Relaxed structures from a DFT study of P on Sb's site at the Ga core of the 30° Shockley partial in GaSb (F-43m)

They can include metastable forms and reference structures, such as a clean host or a free molecule. Learned potentials proposed many of the starting structures, and made any amorphous part.

The defect in the dipole's cell (Ga288PSb287), relaxed in r2SCAN:
576
Lattice="23.1983 -21.2788 1.0439 21.9976 21.2788 -0.9209 0 0 17.3492" pbc="T T T"
Sb 13.528 10.179 -0.388
Ga 31.067 11.064 -0.313
Sb 18.606 6.637 -0.197
Sb 26.127 6.624 -0.164
Ga 21.116 7.515 -0.162
Ga 28.622 7.503 -0.222
Sb 21.084 10.168 -0.175
Sb 28.585 10.155 -0.227
Ga 23.59 11.046 -0.17
Ga 16.054 11.052 -0.248
Sb 16.077 13.714 -0.218
Ga 26.092 14.588 -0.163
Sb 23.705 3.089 -0.078
Ga 18.672 3.985 -0.126
Ga 26.2 3.972 -0.106
Sb 23.594 13.702 -0.132
Ga 18.6 14.586 -0.143
Sb 18.665 17.244 -0.053
Sb 26.121 17.244 -0.084
Ga 21.185 18.148 -0.026
Sb 14.019 -0.482 0.149
Ga 23.826 0.437 0.052
Ga 16.461 0.45 0.058
Ga 14.036 -3.145 0.304
Ga 29.064 -3.093 0.264
Sb 31.699 -7.502 0.433
Sb 34.233 -3.879 0.434
Ga 11.606 -6.829 0.501
Ga 34.219 -6.565 0.535
Sb 11.626 -4.216 0.508
Sb 9.075 -7.583 0.641
Ga 6.608 -3.13 0.773
Ga 36.782 -3.043 0.931
Sb 6.651 -0.452 0.934
Ga 4.215 0.481 1.047
Sb 44.6 -0.463 1.182
Ga 42.122 0.433 1.249
Sb 4.568 3.123 1.306
Sb 36.94 -0.397 1.408
Ga 7.124 3.991 1.376
Sb 7.184 6.653 1.479
Ga 37.319 4.05 1.621
Sb 37.353 6.69 1.657
Ga 9.722 7.502 1.692
Sb 12.361 3.045 1.831
Sb 34.832 3.217 1.823
Ga 32.357 7.564 1.799
Sb 32.327 10.203 1.832
Ga 12.278 11.096 1.761
Ga 14.867 3.977 1.949
Sb 14.815 6.636 1.863
Sb 29.883 6.637 1.939
Sb 17.32 10.173 1.938
Sb 10.368 -0.675 2.004
Ga 29.945 3.981 2.006
Sb 22.372 6.63 2.016
Ga 17.334 7.515 1.958
Ga 24.874 7.505 2.006
Sb 24.837 10.157 1.995
Ga 19.834 11.049 2.018
Ga 27.335 11.036 1.952
Sb 19.848 13.705 2.033
Sb 27.329 13.687 1.986
Sb 32.521 -0.436 2.13
Sb 19.941 3.095 2.067
Sb 27.46 3.091 2.067
Ga 22.442 3.978 2.08
Ga 22.356 14.593 2.051
Sb 22.405 17.25 2.138
Ga 24.91 18.151 2.113
Sb 25.125 -0.441 2.216
Ga 20.095 0.446 2.242
Ga 27.62 0.438 2.169
Ga 22.765 -17.269 2.349
Sb 17.609 -0.449 2.288
Ga 12.736 0.438 2.262
Sb 20.263 -18.176 2.383
Sb 22.833 -14.612 2.429
Ga 25.344 -13.724 2.44
Ga 22.828 -6.637 2.44
Sb 22.768 -3.983 2.37
Ga 17.752 -3.102 2.395
Ga 25.268 -3.095 2.377
Ga 17.847 -13.71 2.494
Sb 17.849 -11.059 2.519
Sb 25.372 -11.065 2.471
Ga 20.348 -10.176 2.472
Ga 27.888 -10.184 2.517
Sb 20.327 -7.522 2.455
Sb 27.878 -7.524 2.491
Ga 15.31 -6.663 2.536
Sb 15.271 -4.008 2.482
Sb 30.353 -3.978 2.476
Ga 32.865 -3.054 2.528
Ga 30.396 -6.638 2.574
Ga 10.336 -3.265 2.615
Sb 32.957 -11.096 2.689
Ga 12.838 -10.223 2.663
Sb 12.83 -7.581 2.694
Sb 35.486 -7.503 2.742
Ga 34.812 0.704 2.659
Ga 7.822 -6.715 2.827
Sb 7.841 -4.072 2.887
Ga 38.02 -6.66 2.986
Ga 8.112 0.453 2.994
Sb 38.072 -4 3.075
Ga 40.625 -3.149 3.179
Sb 3.052 -0.459 3.22
Ga 0.578 0.452 3.288
Sb 40.895 -0.489 3.407
Ga 38.429 0.384 3.505
Sb 8.435 3.07 3.531
Sb 38.542 3.078 3.732
Ga 36.11 7.557 3.846
Ga 11.002 3.886 3.924
Sb 11.001 6.577 3.894
Ga 33.626 4.169 3.984
Sb 33.588 6.777 3.979
Ga 13.522 7.504 4.006
Sb 13.549 10.182 3.963
Ga 31.071 11.052 4.029
Sb 18.602 6.636 4.146
Ga 28.63 7.519 4.114
Sb 28.569 10.169 4.125
Ga 16.085 11.059 4.114
Sb 16.07 13.722 4.131
Sb 16.152 3.093 4.162
Sb 31.208 3.091 4.156
Ga 18.666 3.981 4.215
Ga 26.201 3.975 4.231
Sb 26.137 6.628 4.172
Ga 21.116 7.515 4.178
Sb 21.088 10.166 4.216
Ga 23.592 11.041 4.17
Sb 23.601 13.701 4.208
Ga 18.603 14.556 4.225
Ga 26.103 14.592 4.172
Sb 26.157 17.251 4.25
Ga 31.277 0.41 4.309
Sb 23.702 3.115 4.272
Sb 18.651 17.224 4.312
Ga 21.162 18.145 4.322
Sb 28.806 -0.453 4.391
Sb 21.392 -0.442 4.397
Ga 16.293 0.448 4.427
Ga 23.873 0.458 4.38
Sb 23.999 -18.162 4.511
Ga 26.521 -17.261 4.526
Ga 21.508 -3.096 4.53
Sb 13.792 -0.475 4.544
Ga 19.023 -17.276 4.57
Sb 19.083 -14.617 4.643
Sb 26.596 -14.603 4.614
Ga 21.583 -13.725 4.606
Sb 21.598 -11.066 4.637
Ga 24.106 -10.182 4.636
Sb 24.088 -7.525 4.617
Ga 19.074 -6.642 4.626
Ga 26.598 -6.646 4.645
Sb 19.018 -3.988 4.562
Sb 26.541 -3.99 4.567
Ga 14.008 -3.125 4.645
Ga 29.05 -3.098 4.608
Ga 29.121 -13.723 4.68
Sb 29.16 -11.058 4.701
Ga 16.601 -10.182 4.7
Sb 16.581 -7.532 4.69
Sb 14.115 -11.088 4.795
Ga 31.688 -10.178 4.825
Sb 31.701 -7.5 4.769
Ga 11.542 -6.654 4.849
Sb 34.249 -3.88 4.767
Ga 34.223 -6.566 4.869
Sb 11.521 -3.983 4.862
Sb 9.065 -7.578 4.98
Ga 6.667 -3.145 5.104
Ga 36.819 -3.085 5.247
Sb 6.917 -0.478 5.21
Ga 34.901 0.698 5.173
Ga 4.417 0.452 5.338
Sb 44.512 -0.464 5.556
Ga 42.035 0.444 5.638
Sb 4.595 3.11 5.632
Sb 37.184 -0.466 5.691
Ga 7.138 3.98 5.694
Sb 7.193 6.646 5.803
Ga 37.346 4.056 5.917
Sb 37.364 6.694 5.99
Ga 9.725 7.501 6.022
Sb 34.875 3.197 6.073
Ga 12.264 11.1 6.089
Sb 12.326 3.029 6.19
Sb 14.803 6.623 6.206
Ga 32.351 7.573 6.183
Sb 32.332 10.209 6.186
Ga 14.853 3.958 6.296
Ga 29.938 3.984 6.303
Sb 29.877 6.639 6.276
Ga 17.323 7.513 6.299
Ga 24.871 7.508 6.335
Sb 17.371 10.169 6.303
Ga 27.294 11.03 6.312
Sb 27.316 13.678 6.331
Sb 32.747 -0.379 6.41
Sb 19.949 3.104 6.402
Sb 27.455 3.091 6.406
Ga 22.435 4.015 6.434
Sb 22.357 6.682 6.38
Sb 24.781 10.155 6.364
Sb 19.867 13.655 6.396
Ga 22.355 14.592 6.386
Ga 24.918 18.152 6.438
Ga 20.125 0.453 6.539
Ga 19.936 10.976 6.502
Sb 22.413 17.248 6.465
Sb 17.645 -0.447 6.559
Sb 25.093 -0.449 6.578
Ga 27.573 0.438 6.551
Sb 20.248 -18.169 6.726
Ga 22.756 -17.266 6.692
Sb 22.765 -3.985 6.713
Ga 17.757 -3.101 6.719
Ga 25.266 -3.102 6.715
Sb 22.827 -14.609 6.769
Ga 17.856 -13.706 6.826
Ga 25.338 -13.716 6.781
Sb 25.37 -11.058 6.809
Ga 20.351 -10.175 6.813
Sb 20.325 -7.521 6.799
Sb 27.887 -7.514 6.829
Ga 22.827 -6.64 6.781
Sb 15.277 -4.009 6.801
Sb 30.376 -3.956 6.807
Ga 12.57 0.424 6.763
Sb 17.853 -11.057 6.86
Ga 27.889 -10.176 6.858
Ga 15.319 -6.663 6.861
Ga 30.408 -6.622 6.907
Ga 32.892 -3.015 6.851
Sb 32.95 -11.098 7.02
Ga 12.844 -10.225 6.962
Sb 12.837 -7.584 6.958
Sb 35.477 -7.5 7.082
Ga 10.304 -3.261 7.141
Ga 7.812 -6.729 7.173
Ga 38.008 -6.652 7.338
Sb 7.814 -4.09 7.261
Sb 38.048 -3.989 7.441
Ga 40.593 -3.123 7.521
Sb 3.107 -0.455 7.482
Ga 7.936 0.474 7.502
Ga 0.632 0.454 7.564
Sb 10.291 -0.668 7.751
Sb 40.769 -0.458 7.798
Ga 38.282 0.48 7.943
Sb 8.393 3.087 7.887
Sb 38.512 3.139 8.085
Sb 10.986 6.582 8.235
Ga 36.109 7.563 8.18
Ga 10.976 3.896 8.273
Ga 33.642 4.007 8.296
Sb 33.624 6.664 8.304
Ga 13.511 7.503 8.342
Sb 13.523 10.18 8.285
Sb 28.581 10.153 8.447
Ga 16.05 11.047 8.425
Ga 31.066 11.065 8.361
Sb 16.192 3.117 8.497
Sb 31.175 3.12 8.482
Ga 18.701 4.027 8.549
Sb 26.122 6.628 8.51
Sb 18.64 6.694 8.477
Ga 28.618 7.502 8.452
Ga 21.113 7.732 8.51
P 21.087 10.166 8.5
Ga 23.383 10.971 8.508
Sb 23.554 13.648 8.543
Sb 16.079 13.713 8.456
Ga 26.062 14.548 8.512
Ga 18.603 14.592 8.534
Ga 31.405 0.477 8.554
Sb 23.706 3.097 8.596
Ga 26.202 3.977 8.568
Sb 18.662 17.249 8.623
Sb 26.103 17.215 8.591
Ga 21.182 18.152 8.65
Sb 21.339 -0.445 8.747
Sb 28.912 -0.445 8.688
Ga 23.826 0.442 8.727
Ga 16.472 0.473 8.732
Sb 24.011 -18.162 8.839
Sb 14.027 -0.468 8.823
Ga 19.019 -17.27 8.916
Ga 26.532 -17.263 8.852
Sb 26.601 -14.606 8.941
Ga 21.58 -13.723 8.948
Sb 19.003 -3.985 8.901
Sb 26.553 -3.981 8.902
Ga 21.496 -3.098 8.867
Ga 29.065 -3.095 8.938
Sb 19.079 -14.611 8.984
Ga 29.128 -13.734 9.01
Sb 21.602 -11.065 8.976
Sb 29.161 -11.066 9.037
Ga 16.591 -10.185 9.038
Ga 24.109 -10.179 8.976
Sb 16.565 -7.533 9.03
Sb 24.096 -7.522 8.955
Ga 19.06 -6.64 8.965
Ga 26.607 -6.639 8.981
Ga 14.041 -3.134 8.978
Sb 14.092 -11.066 9.132
Sb 31.694 -7.501 9.107
Sb 34.229 -3.877 9.108
Ga 31.686 -10.18 9.16
Ga 11.609 -6.825 9.175
Ga 34.213 -6.563 9.209
Sb 11.631 -4.211 9.183
Sb 9.076 -7.582 9.315
Ga 6.593 -3.148 9.448
Ga 36.776 -3.038 9.605
Sb 6.645 -0.465 9.608
Ga 4.213 0.479 9.722
Sb 44.598 -0.46 9.857
Ga 42.122 0.442 9.923
Sb 4.567 3.121 9.98
Ga 7.122 3.989 10.05
Sb 36.936 -0.393 10.082
Sb 7.181 6.651 10.153
Ga 37.318 4.053 10.297
Sb 37.354 6.692 10.332
Ga 9.718 7.502 10.366
Ga 12.265 11.098 10.427
Sb 12.364 3.047 10.505
Sb 34.832 3.219 10.5
Sb 14.814 6.638 10.536
Ga 32.358 7.563 10.472
Sb 32.333 10.202 10.499
Ga 19.931 10.977 10.49
Ga 14.87 3.98 10.623
Sb 29.884 6.634 10.61
Ga 17.33 7.52 10.626
Sb 17.367 10.174 10.576
Sb 24.784 10.156 10.639
Ga 27.297 11.035 10.603
Sb 10.368 -0.675 10.677
Sb 19.943 3.104 10.741
Sb 27.462 3.09 10.739
Ga 22.431 4.015 10.73
Ga 29.947 3.979 10.679
Sb 22.354 6.682 10.659
Ga 24.869 7.509 10.683
Sb 19.863 13.655 10.671
Sb 27.322 13.684 10.659
Ga 22.349 14.592 10.716
Sb 32.52 -0.436 10.806
Ga 27.623 0.437 10.841
Sb 22.402 17.248 10.81
Ga 24.907 18.146 10.786
Sb 25.129 -0.447 10.884
Ga 12.736 0.44 10.936
Ga 20.098 0.452 10.915
Ga 22.766 -17.267 11.024
Sb 22.769 -3.984 11.044
Ga 25.271 -3.1 11.049
Sb 17.612 -0.442 10.961
Sb 20.263 -18.17 11.057
Sb 22.833 -14.611 11.104
Ga 25.344 -13.724 11.116
Sb 25.37 -11.065 11.147
Ga 20.35 -10.175 11.147
Sb 20.328 -7.522 11.13
Ga 22.83 -6.638 11.114
Ga 17.755 -3.097 11.069
Ga 17.848 -13.709 11.169
Sb 17.851 -11.059 11.195
Ga 27.886 -10.184 11.194
Sb 27.877 -7.525 11.168
Ga 15.312 -6.66 11.209
Ga 30.394 -6.638 11.25
Sb 15.274 -4.004 11.156
Sb 30.353 -3.978 11.152
Ga 32.863 -3.053 11.204
Ga 12.843 -10.222 11.334
Ga 10.334 -3.265 11.287
Ga 34.811 0.706 11.336
Sb 32.949 -11.096 11.359
Sb 12.833 -7.579 11.367
Sb 35.481 -7.501 11.413
Ga 7.818 -6.718 11.499
Sb 7.838 -4.075 11.561
Ga 38.016 -6.657 11.654
Sb 38.068 -3.996 11.746
Ga 8.109 0.449 11.665
Ga 40.618 -3.134 11.845
Sb 3.05 -0.463 11.894
Ga 0.578 0.453 11.962
Sb 40.891 -0.478 12.078
Ga 38.425 0.39 12.179
Sb 8.433 3.066 12.203
Sb 38.54 3.083 12.408
Ga 36.11 7.557 12.521
Ga 11.001 3.886 12.596
Sb 10.999 6.577 12.567
Sb 13.55 10.182 12.612
Ga 33.626 4.17 12.66
Sb 33.587 6.777 12.653
Ga 13.521 7.504 12.678
Ga 16.085 11.06 12.744
Ga 31.07 11.051 12.687
Sb 16.152 3.093 12.835
Sb 31.208 3.092 12.831
Sb 18.602 6.635 12.812
Sb 26.136 6.627 12.844
Ga 21.116 7.514 12.849
Ga 28.629 7.518 12.783
Sb 21.088 10.165 12.78
Sb 28.567 10.168 12.767
Ga 23.592 11.042 12.84
Sb 16.069 13.723 12.792
Ga 26.102 14.592 12.847
Sb 23.702 3.113 12.915
Ga 18.666 3.981 12.89
Ga 26.2 3.973 12.901
Sb 23.601 13.701 12.873
Ga 18.603 14.557 12.853
Sb 26.156 17.251 12.924
Ga 31.276 0.41 12.985
Ga 23.873 0.456 13.039
Sb 18.65 17.226 12.961
Ga 21.16 18.146 12.993
Sb 28.805 -0.454 13.066
Sb 21.393 -0.443 13.069
Ga 16.294 0.448 13.101
Sb 24 -18.162 13.186
Ga 19.022 -17.274 13.246
Ga 26.521 -17.26 13.201
Sb 19.018 -3.989 13.235
Sb 26.542 -3.991 13.242
Ga 21.509 -3.097 13.202
Sb 13.792 -0.475 13.218
Sb 19.083 -14.615 13.319
Sb 26.596 -14.603 13.288
Ga 21.583 -13.724 13.282
Sb 21.599 -11.066 13.314
Ga 24.106 -10.181 13.312
Sb 24.088 -7.525 13.293
Ga 19.074 -6.642 13.3
Ga 26.599 -6.647 13.321
Ga 14.008 -3.125 13.319
Ga 29.05 -3.098 13.283
Ga 29.121 -13.723 13.355
Sb 29.161 -11.058 13.377
Ga 16.601 -10.182 13.374
Sb 16.581 -7.532 13.363
Sb 31.701 -7.5 13.444
Sb 34.248 -3.88 13.443
Sb 14.114 -11.088 13.469
Ga 31.689 -10.177 13.5
Ga 11.541 -6.654 13.52
Ga 34.223 -6.565 13.542
Sb 11.52 -3.983 13.534
Sb 9.065 -7.579 13.65
Ga 6.667 -3.145 13.778
Ga 34.899 0.7 13.849
Ga 36.819 -3.084 13.92
Sb 6.917 -0.478 13.885
Ga 4.417 0.452 14.011
Sb 44.512 -0.463 14.228
Ga 42.035 0.445 14.31
Sb 4.596 3.111 14.306
Sb 37.182 -0.465 14.365
Ga 7.139 3.982 14.367
Sb 7.195 6.647 14.477
Ga 37.345 4.057 14.593
Sb 34.874 3.198 14.749
Sb 37.363 6.695 14.667
Ga 9.728 7.502 14.696
Ga 12.28 11.099 14.756
Sb 12.322 3.026 14.862
Sb 14.802 6.619 14.879
Sb 29.875 6.641 14.948
Ga 32.348 7.574 14.855
Sb 17.317 10.165 14.94
Sb 32.323 10.21 14.854
Ga 14.847 3.953 14.968
Ga 29.935 3.985 14.977
Sb 22.375 6.629 15.025
Ga 17.324 7.504 14.966
Ga 24.877 7.503 15.013
Sb 24.836 10.155 15.006
Ga 19.833 11.042 14.973
Ga 27.333 11.031 14.963
Sb 19.852 13.698 15.033
Sb 27.323 13.681 15.004
Sb 32.746 -0.378 15.087
Sb 19.947 3.095 15.076
Sb 27.452 3.091 15.078
Ga 22.446 3.977 15.087
Ga 22.36 14.591 15.052
Sb 22.414 17.249 15.136
Ga 24.919 18.157 15.111
Sb 17.643 -0.454 15.233
Sb 25.09 -0.446 15.247
Ga 20.122 0.446 15.212
Ga 27.571 0.437 15.224
Sb 20.248 -18.168 15.4
Ga 22.756 -17.265 15.367
Sb 22.828 -14.608 15.444
Sb 22.764 -3.985 15.387
Ga 17.754 -3.107 15.393
Ga 25.264 -3.099 15.387
Ga 12.568 0.421 15.437
Ga 17.855 -13.706 15.502
Ga 25.339 -13.715 15.456
Sb 17.851 -11.057 15.536
Sb 25.372 -11.057 15.485
Ga 20.349 -10.175 15.488
Ga 27.891 -10.174 15.535
Sb 20.325 -7.521 15.474
Sb 27.888 -7.512 15.505
Ga 15.316 -6.666 15.534
Ga 22.826 -6.639 15.456
Sb 15.274 -4.013 15.475
Sb 30.377 -3.955 15.483
Ga 32.893 -3.015 15.527
Ga 12.837 -10.226 15.633
Sb 12.833 -7.586 15.631
Ga 30.409 -6.621 15.583
Sb 32.961 -11.097 15.691
Sb 35.481 -7.501 15.753
Ga 7.816 -6.726 15.845
Ga 10.306 -3.26 15.814
Sb 7.817 -4.087 15.935
Ga 38.012 -6.654 16.006
Sb 38.051 -3.991 16.111
Ga 40.599 -3.134 16.187
Sb 3.108 -0.452 16.155
Ga 0.632 0.455 16.238
Ga 7.939 0.479 16.173
Sb 10.29 -0.668 16.427
Sb 40.772 -0.466 16.469
Ga 38.286 0.474 16.617
Sb 8.394 3.092 16.561
Sb 38.513 3.135 16.759
Ga 10.978 3.897 16.947
Sb 10.988 6.583 16.909
Ga 36.106 7.563 16.855
Ga 33.639 4.008 16.971
Sb 33.621 6.666 16.979
Ga 13.514 7.502 17.018
Ga 31.403 0.479 17.229
Sb 16.17 3.087 17.171
Sb 31.172 3.122 17.157
Sb 21.337 -0.448 17.422
Sb 28.909 -0.443 17.363
Sb 24.012 -18.162 17.514
Ga 26.533 -17.262 17.526
Ga 21.494 -3.1 17.542
Ga 19.019 -17.272 17.592
Sb 26.603 -14.605 17.616
Ga 21.58 -13.723 17.622
Sb 24.096 -7.52 17.629
Ga 19.058 -6.643 17.64
Sb 19.001 -3.988 17.575
Sb 26.55 -3.976 17.577
Sb 19.079 -14.613 17.66
Ga 29.131 -13.733 17.685
Sb 21.602 -11.065 17.651
Sb 29.169 -11.065 17.711
Ga 16.584 -10.187 17.713
Ga 24.109 -10.178 17.651
Sb 16.562 -7.534 17.705
Ga 26.606 -6.635 17.656
Sb 14.084 -11.066 17.806
Ga 31.698 -10.18 17.835
